DFT results

Task: estimate the r2SCAN meta-GGA result for Bi2S in P-3m1.
Answer: density ρ 7.94 g/cc, energy above the lowest-energy combination of other phases 47 meV per atom, cohesive energy 2.70 eV per atom and DOS at the Fermi level 0.10 per eV per atom

Q: What does r2SCAN+rVV10 give for Ba2La3Zn4 in I4/mmm?
A: The density ρ is 5.72 g/cc, the energy above the lowest-energy combination of other phases is 33 meV per atom, the cohesive energy is 2.89 eV per atom and the DOS at the Fermi level is 0.81 per eV per atom.

Task: estimate the r2SCAN+rVV10 result for Sn₂HgMgAs₄ in I4̄, tetragonal.
Answer: density ρ 5.71 g/cc, energy above the lowest-energy combination of other phases 13 meV per atom and cohesive energy 2.93 eV per atom

Q: What does r2SCAN+rVV10 give for Bi₂Ca₇S₁₀ in C2/m, monoclinic (spin-paired calculation)?
A: The density ρ is 3.68 g/cc and the cohesive energy is 4.59 eV per atom.

Task: estimate the r2SCAN meta-GGA result for NbW4 in I4/m.
Answer: density ρ 16.92 g/cc, energy above the lowest-energy combination of other phases 9 meV per atom, cohesive energy 7.71 eV per atom and DOS at the Fermi level 0.36 per eV per atom

Task: estimate the r2SCAN+rVV10 result for In₂Se₃ in R3m, rhombohedral.
Answer: density ρ 5.68 g/cc and cohesive energy 3.36 eV per atom
When In2Se3 (phase not stated) is measured, the density is 5.7 g/cm³ and the cohesive energy is 3.05 eV per atom (heats of formation).

Q: What does r2SCAN+U give for WFe₂CuSr₆O₁₄ in C2, monoclinic?
A: The density ρ is 5.96 g/cc, the energy above the lowest-energy combination of other phases is 29 meV per atom and the DOS at the Fermi level is 0.10 per eV per atom.

Q: What does r2SCAN+rVV10 give for Nb4Mo10P7S14 in P-6?
A: The density ρ is 5.57 g/cc, the energy above the lowest-energy combination of other phases is 26 meV per atom, the cohesive energy is 5.39 eV per atom and the DOS at the Fermi level is 0.24 per eV per atom.

Task: estimate the r2SCAN meta-GGA result for half-Heusler TiRuSb in F-43m.
Answer: density ρ 7.82 g/cc, energy above the lowest-energy combination of other phases 92 meV per atom, cohesive energy 5.04 eV per atom and DOS at the Fermi level 0.99 per eV per atom

Task: estimate the r2SCAN meta-GGA result for GaInSc₆ in P6̄m2, hexagonal.
Answer: density ρ 4.26 g/cc, energy above the lowest-energy combination of other phases 24 meV per atom, cohesive energy 4.05 eV per atom and DOS at the Fermi level 0.74 per eV per atom

Task: estimate the r2SCAN meta-GGA result for InZr₂N MAX phase.
Answer: density ρ 7.40 g/cc, energy above the lowest-energy combination of other phases -18 meV per atom, cohesive energy 5.87 eV per atom and DOS at the Fermi level 0.40 per eV per atom
In the lab, it shows a density of 7.53 g/cm³ (hexagonal, X-ray density).

Task: estimate the r2SCAN meta-GGA result for CsPdCu4AuP2 in P4/mmm.
Answer: density ρ 7.26 g/cc, cohesive energy 3.68 eV per atom and DOS at the Fermi level 0.27 per eV per atom